Computed values

ωB97M-V with measured sublimation enthalpies gives the reaction Ni(acac)2(g) + 6 NH3(g) → Ni(s) + 6 HCN(g) + 4 CO(g) + 13 H2(g) (acac: acetylacetonate) (remark: this method missed its lab check) a 298 K reaction enthalpy of 15.00 eV.

r2SCAN meta-GGA gives Cl diffusion along the Ir(111)/N-terminated TiN(111) coincidence interface (16:13 surface unit cells, twist angle 13.9°, in-plane strain in TiN of 0.8% and 0.8%) (remark: this method missed its lab check; an idealized interface) an activation energy for diffusion along [1̄01] (including any defect formation energy) of 2.46 eV, an activation energy for diffusion along [12̄1] (including any defect formation energy) of 2.46 eV, an activation energy in the easiest direction minus the bulk value of -0.73 eV and an effective boundary activation energy with segregation, Q_gb + E_seg, minus the bulk activation energy (lowest-Q direction) of -4.51 eV.

r2SCAN+rVV10 predicts that the band of the rock of CH3 bonded to O (mixed with the O-C stretch of CH3 bonded to O; 7 modes per cell) at the reacting site after the step Si-H* + Hf(OMe)4 → Si-Hf(OMe)3* + MeOH on (2×1)-reconstructed Si(100) surface with each dimer atom capped by a single H (1.2 nm² per periodic cell) (remark: not checked against measurements; the product may have lower forms) has an IR intensity per cell with the field normal to the surface of 8.3 km/mol.

GGA-PBEsol gives B3-type AlN with cation-site occupancies of 4.17% Li and 4.17% P (stress-free, Al₄₄Li₂P₂N₄₈ SQS supercell, one configuration) (remark: not checked against measurements) a unit-cell parameter a of 4.370 Å.